Crystal; System; Functional; Remark; Zinc 2p3/2 ionisation energy referred to the adsorbate-free surface's vacuum level after calibration against a single measured line [eV]
bare a-InGaZnO₄ surface; "surface Zn atom (bonded to 3 O, and to N of the adsorbate; 1.5 Å below the adsorbate-free surface's top heavy atom) beside intact adsorbed Hf(NMe2)4, adsorbed at a surface density of 0.86 × 10¹⁴ per cm²"; PBEsol ΔSCF on r2SCAN+rVV10 geometries; "its lab check passed, but had no case like this; one small patch, and a learned potential made the glass; partly dissociated, with a bond stretched by over 18%; its calibration, in a metal, may not carry over"; 1027.28